DFT results

Formula, Symmetry, Case, Functional, Remark, Result
hydroxyl-covered monoclinic ZrO2(-111) with a bridging OH density of 4.5 × 10¹⁴ cm⁻², -, "C atom (bonded to O and 2 C, and to O of the surface) of intact adsorbed acetone, surface concentration Γ = 0.75 nm⁻²", PBEsol ΔSCF on r²SCAN+rVV10 geometries, not checked against measurements; a bond of the surface opens, core-level C 1s binding-energy shift (relative to C bonded to O and 2 C in gaseous acetone) -1.25 eV
clean CaO(100) surface, -, "reaction Ca* + SiF4(g) → [1 Si in Ca's place, with 2 F adsorbed]* + CaF2(g) at a top Ca atom (originally bonded to 5 O), surface unit cell of 1.37 nm²", rev-vdW-DF2//r²SCAN+rVV10, not checked against measurements, energy change of the conversion reaction 0.39 eV
3C-SiC, F-43m, "interstitial Pt, charge +2, no free-carrier scattering, 1e20 defects/cm³", r²SCAN + T-matrix and Boltzmann transport, this method missed its lab check on dopants that give free carriers; the defect's scattering is probably a little low; may not be converged in the phonon mesh, loss of lattice thermal conductivity (LTC) at 300 K 74 %; defect-induced thermal resistivity at 300 K 5.7 m K/kW
amorphous Ga-Zn mixed oxide with a molar Ga-to-Zn ratio of 5:1, -, "O atom (bonded to 3 Ga; 3.24 Å from the defect) at an O vacancy (charge 0; the missing O was bonded to 3 Ga; nearest metals Ga at 1.5 Å, Ga at 1.6 Å, Ga at 2.1 Å, Ga at 3.6 Å and Ga at 3.7 Å)", HSE06 on r²SCAN geometries, such values missed their lab check; a learned potential made the glass, ¹⁷O quadrupole coupling constant (C_Q) 5.69 MHz
interstitial Cu near the interface of amorphous Al2O3 on amorphous InGa3Zn2O8, -, "1.0 Å into the amorphous InGa3Zn2O8 from interface 2, bonded to 4 O at charge +3, bonded to 2 O at charge +1", TASK, one site in one model; the glass itself may hold the carrier; includes a wider rearrangement of the stack; the defect moves or rebonds away from this site; not converged with the cell's size, thermodynamic transition level ε(+3/+2) relative to the valence band maximum of amorphous InGa3Zn2O8 0.27 eV
Ru(0001) surface with a (2×2) overlayer of O in hcp hollows at 0.25 ML coverage, -, "band of the up-and-down vibration of H bonded to three Ru (one mode per cell) at the reacting site after the step MeOH → OMe* + H* (MeOH dissociates at a bond to H), 1.0 nm² supercell", PBEsol, such values missed their lab check in r2SCAN+rVV10; the product may have lower forms, ω_harm 1170 cm-1
ferroelectric orthorhombic HfO2, -, "Zr incorporated on the Hf sublattice (ZrHf), spin state with total moment 0 μB for defect charge 0 and 1 μB for defect charge -1", DD-r²SCAN, the host itself traps this carrier about as well, (-/0) charge transition level above the VBM 6.11 eV; (-/0) charge transition level below the CBM 0.77 eV
alpha-Al2O3, R-3c, "Ca–Ca complex (CaAl–CaAl), minimum-energy configuration at every charge state", HSE06, the supercell may bias an open shell's anisotropy; not checked against measurements, "∂E^f/∂ε_biax, (001) plane, tensile ε > 0, q = -1, EF = VBM -824 meV/%; rate of change of the formation energy with uniaxial-stress tensile strain along [100], q = -1, Fermi energy at the valence band edge, lowest value over orientations -339 meV/%; max. dE_f/dε over orientations (uniaxial stress ∥ [100], tensile ε > 0, q = -1, EF = E_VBM) -254 meV/%"
amorphous In-Zn mixed oxide with a molar In-to-Zn ratio of 1:5, -, "O atom (neighbours Zn at 1.88 Å (which has 3 O), Zn at 2.03 Å (4 O), Zn at 2.03 Å (5 O), In at 2.15 Å (6 O)), defect-free quenched configuration #6", r²SCAN ΔSCF, not checked against measurements; a learned potential made the glass, "O 1s chemical shift in binding energy, referenced to the average of all O sites in the defect-free film -0.01 eV"
a-In–Ga–Zn–O with cation ratio In:Ga:Zn = 10:1:1, -, "O atom (bonded to 3 In and 1 Zn; 3.40 Å from the defect) at an O vacancy holding one H (charge +1; as H on metal; the missing O was bonded to 3 In and 1 Zn; nearest metals In at 2.2 Å, In at 2.3 Å, Zn at 2.7 Å, In at 2.7 Å and Zn at 3.6 Å)", LAK on r²SCAN geometries, such values missed their lab check; a learned potential made the glass, ¹⁷O quadrupole coupling constant (C_Q) 2.15 MHz
HCOOH* dissociation into COOH* + H* on the Mo(321) surface at an acac coverage of 1.8 nm⁻², -, "1.67 nm² cell, acac: acetylacetonate", rev-vdW-DF2, this method missed its lab check on clean surfaces' barriers; the layer has a lower arrangement that the search missed; the clean surface's cell may differ in width, "change in transition-state energy from the clean surface, with both energies relative to the gas -0.08 eV"
copper cluster (n = 4) on a bare monoclinic-phase WO3(001) substrate, -, no reaction with the surface, PBEsol, the same calculation in r2SCAN+rVV10 missed its lab check; the flat form isn't level, flat-lying to heaped or upright conversion energy 0.06 eV
"bilayer with HfSe2 below and HfSSe above, AbC CaB stacking, HfSSe layered S-Hf-Se from the bottom", -, "anion positions in capital letters, lowest plane first, strained to remove the lattice mismatch", optB86b-vdW, not checked against measurements, dipole potential step (upper vacuum relative to lower vacuum) -30.6 mV
BN, F-43m, "Fe on B's site, charge -1, spin 2, about D2d symmetry, nucleus: N with 3 B at 1.50 to 1.51 Å and 1 Fe at 1.84 Å, 1.84 Å from the atom with the most spin, mean of 4 alike", HSE06, -, ¹⁴N HFC principal value Aii (lowest in magnitude) -0.56 MHz; principal component of A(¹⁴N) with the second-largest magnitude -0.92 MHz; ¹⁴N hyperfine A-tensor eigenvalue with the largest absolute value 2.52 MHz; core contribution to A_iso(¹⁴N) -0.98 MHz
"hydroxylated rutile SnO2(110), with 4.7 terminal OH and 4.7 bridging OH per nm²", -, "reaction O-SnI3* + H2O → O-SnI2(OH)* + HI (co-reactant's ligand exchange; following O-H* + SnI4 → O-SnI3* + HI; the grafted Sn is bonded to one O and one OH of the surface), 1.29 nm² surface cell", transition-state theory on HSE06-D3(BJ)//r²SCAN+rVV10, r2SCAN+rVV10 missed its lab check on barriers; sensitive to the slab's thickness; the products lie above the transition state; the saddle may be that of another motion, log10(r/s⁻¹) per free site from the gas at 1 Torr and 100 °C -4.6; log10(r/s⁻¹) per free site from the gas at 1 Torr and 200 °C -2.9; log10(r/s⁻¹) per free site from the gas at 1 Torr and 300 °C -1.8; log10(r/s⁻¹) per free site from the gas at 1 Torr and 400 °C -1.0; log10(kf/s⁻¹) at 100 °C starting from the adsorbed pre-reaction complex -2.3; log10(kf/s⁻¹) at 200 °C starting from the adsorbed pre-reaction complex 1.2
complex of one oxygen vacancy and 2 hydrogen atoms near the interface of SiO2 on the polar surfaces of GaN, -, "interface 2 between GaN (N face, (000-1)) and amorphous SiO2, 1.4 Å into the SiO2", HSE06, one site in one model, net magnetic moment (spin only) in charge state +2 0.00 μB
"SiH3(NMe2) adsorbed on Pt(111), with a quarter layer of O in fcc hollows (2×2)", -, "coverage 0.94 per nm², reacted: split into SiC2H8N (on O and Pt) and OH (with O from the surface, unbound), 2 Si-H bonds opened and 1 N-H bond formed", r²SCAN+rVV10, not checked against measurements; other products may be lower, "energy of reactive adsorption from the gas phase, negative for exothermic adsorption -5.40 eV"
Ta substituting for Ru at the Σ3 (111)[1-10] symmetric tilt grain boundary in RuAl with the CsCl structure, -, areal solute density 1/0.62 nm⁻², PBEsol, not checked against measurements; the fracture surfaces are metastable, "Rice-Wang change in work of separation per solute atom, solute at its most stable site on either fracture surface (negative if embrittling) -1.49 eV"
amorphous In-Zn oxide (In:Zn = 1:2), -, "H atom (neighbours Zn at 1.69 Å (which has 4 O), Zn at 1.71 Å (3 O), Zn at 2.15 Å (4 O); nearest O at 2.67 and 2.73 Å) at an O vacancy holding one H (charge +1; as H on metal; the missing O was bonded to 1 In and 3 Zn; nearest metals Zn at 1.7 Å, Zn at 2.0 Å, Zn at 2.3 Å, In at 2.8 Å and In at 3.1 Å)", LAK on r²SCAN geometries, "such values missed their lab check, which had only other elements; a learned potential made the glass; includes a lasting rearrangement of the glass; the sign means little, as η is near 1", ²H quadrupole coupling C_Q (eQV_zz/h) -0.044 MHz; asymmetry parameter η of the electric field gradient tensor 0.94
the reaction SiH3CH3* → CH3* + SiH3* on Si-terminated NbSi2(10-12) precovered with 6.5 Br per nm², -, 1.53 nm² cell, harmonic transition-state theory on optB88-vdW//rev-vdW-DF2, "the same calculation in rev-vdW-DF2 missed its lab check on clean surfaces' barriers; the surface itself rearranges; the layer rearranges into a higher form than its reference, and a lower one may exist", "300 °C reverse rate constant per site at unit coverages, log10(k/s⁻¹) -0.6; log10 of the reactive uptake coefficient at 300 °C, excluding site blocking by the layer -17.8"
HF2⁻ attack on a WO2(OH)-OWO2OH cluster representing WO3 with W–O bond rupture in aqueous medium, -, "1 M etchant, 6 more waters treated explicitly, bond from the metal to the incoming group forms first", ωB97M-V/SMD//B3LYP-D4, "this method missed its lab check; includes the metal's uptake of water; the metal may hold too few waters; forms with a further bridge, which can be much lower, were left out", Gibbs free energy of the product complex relative to the separated reactants at 25 °C -82.0 kJ/mol
V_N + H near the Al2O3/GaN(0001) interface, -, "at a depth of 1.5 Å in GaN, measured from interface 1 between its Ga face (0001) and Al2O3", HISS, one site in one model; the defect moves or rebonds away from this site; includes a wider rearrangement of the stack; not checked against measurements, "binding energy with respect to atomic H (positive = exothermic binding), q = +1 → +1 0.23 eV"
amorphous In-Ga mixed oxide with a molar In-to-Ga ratio of 1:5, -, "O atom (bonded to 3 Ga; 3.42 Å from the defect) at interstitial H (charge -1; as a hydroxyl; nearest metals Ga at 2.3 Å, Ga at 2.5 Å, Ga at 2.6 Å, Ga at 2.7 Å and Ga at 2.9 Å)", LAK on r²SCAN geometries, "such values missed their lab check; a learned potential made the glass; metals trap two of the electrons, and in HSE06 such forms are almost never as stable as charge +1; includes a lasting rearrangement of the glass", ¹⁷O quadrupole coupling constant (C_Q) 5.53 MHz
amorphous In-Ga-Zn oxide (In:Ga:Zn = 2:3:1), -, "24 In atoms, defect-free, quenched sample 6", r²SCAN with semicore states, "such values missed their lab check, which had only other elements; a learned potential made the glass", absolute indium-115 quadrupolar coupling C_Q averaged over all indium atoms 238 MHz; site-averaged magnitude of the ¹¹⁵In NMR quadrupolar coupling C_Q (10 sites with 5 O in the first coordination shell) 281 MHz; site-averaged magnitude of the ¹¹⁵In NMR quadrupolar coupling C_Q (13 sites with 6 O in the first coordination shell) 206 MHz